DFT results

Crystal  Symmetry  Functional  Calculated VBM–CBM gap [eV]
monoclinic Cs2CrPu2S6  C2/m  HSE06 hybrid DFT  1.2